B3LYP-D4/C-PCM with no outer waters run on aqueous species CeF2(H2O)6⁺, dodecahedral, doublet finished: bond distance between Ce and F = 2.221 Å, shortest Ce–O(aqua) bond length = 2.650 Å, longest Ce–OH2 bond length = 2.690 Å